* YNi4Sn2 (P42/mnm): r2SCAN mass density 8.24 g/cm^3, ΔE vs. competing phases 122 meV per atom, cohesion energy 4.44 eV atom⁻¹, total density of states (TDOS) at E_F 0.89 per eV per atom